{"formula": "monoclinic UO₂(SO₄)", "sg": "C2/m", "case": "(001) facet", "xc": "r2SCAN+rVV10", "surface energy [J/m²]": 0.13}
{"formula": "TlGaO3", "sg": "C2/m", "xc": "HSE06", "formation energy [eV per atom]": -1.24}
{"formula": "BaMoO3", "sg": "P4/mmm", "xc": "r2SCAN+U", "density [g/cm³]": 6.86, "experimental value": "BaMoO3 (perovskite type, Pm-3m): density 7.079 g/cm³ (X-ray cell volume)"}
{"formula": "perovskite SrIrO₃ (100)", "xc": "r2SCAN", "adsorption energy of whole H2 in r2SCAN [eV]": -0.09}
{"formula": "hexagonal Pd₃Pt₃BeSb₂", "sg": "P-62m", "xc": "LDA", "formation energy [eV per atom]": -0.45}
{"formula": "rhombohedral Sr₃(BO₃)₂ (0001)", "sg": "R-3c", "xc": "r2SCAN", "ionization energy [eV]": 4.72}
{"formula": "Ga3Al4SbAs6", "sg": "Imm2", "xc": "HSE06", "volume [Å³ per atom]": 23.7}
{"formula": "orthorhombic CaNi₅", "sg": "Cmcm", "xc": "r2SCAN", "largest atomic moment [μB]": 0.73, "magnetisation [T]": 0.38, "size of the spin polarisation at Fermi level [%]": 64, "lead of parallel spins over the best other order [meV per magnetic atom]": 28}